First-principles data

A neutral phosphorus monovacancy in CuO<sub>7</sub>P<sub>2</sub>Pd [C2/c] (P-rich) was studied in r2SCAN, where its E<sub>f</sub> (unrelaxed) equals 14.17 eV and its change in total magnetic moment equals -1 μ_B.